the study of doping limits (r²SCAN, against HSE06's band edges) run on Cu2CdSnSe2S2 in C2 finished: n-type doping limit below the conduction-band bottom = 0.153 eV, p-type doping limit above the valence-band top = 0.12 eV
r²SCAN+rVV10 run on Na2Pb3S4 in C2/m, #12 finished: volume = 27 Å³ per atom